## Pb$_{3}$HfSn$_{2}$S$_{9}$ in Cmmm
PBE results
remark: doubtful: it includes the strain energy of another functional's geometry
E$_{form}$: -0.40 eV/atom